When the neutral point defect V<sub>Ge</sub> in tetragonal germanium disulphide (P4<sub>2</sub>/nmc) (Ge-rich growth conditions) is calculated with r2SCAN+rVV10, the formation enthalpy is 2.9 eV.
We ran r2SCAN on the neutral point defect V<sub>Zn</sub> in cubic Mn<sub>3</sub>ZnC (Pm-3m) (Zn-rich growth conditions) and found that its formation enthalpy is 2.8 eV.
We ran r2SCAN on the neutral point defect V<sub>Na</sub> in perovskite sodium magnesium hydride (Na-rich growth conditions) and found that its formation enthalpy is 3.3 eV.
We ran r2SCAN on the neutral point defect V<sub>N</sub> in rhombohedral Sc<sub>2</sub>GeN (R-3m) (N-rich growth conditions) and found that its formation enthalpy is 5.1 eV.
We ran r2SCAN+U on a neutral H vacancy in MnH2CPO6 (C2/m) (H-rich) and found that its formation enthalpy is 2.3 eV.
When the neutral point defect V<sub>O</sub> in orthorhombic Ba<sub>3</sub>Sc(CO<sub>3</sub>)F<sub>7</sub> (Cmcm) (8g site at (0.1, 0.59, 0.25), under O-rich conditions) is calculated with r2SCAN, the formation enthalpy is 4.7 eV.
We ran r2SCAN on the neutral point defect V<sub>Se</sub> in cubic CuNiCr<sub>4</sub>Se<sub>8</sub> (F-43m) (Wyckoff position 16e at (0.87, 0.87, 0.87), Se-rich limit) and found that its formation enthalpy is 2.3 eV.
When a neutral Se vacancy in Sr2GeSe4 (Ama2) (site 4b at 0.25 0.08 0.81, Se-rich) is calculated with r2SCAN+rVV10, the formation enthalpy is 1.8 eV.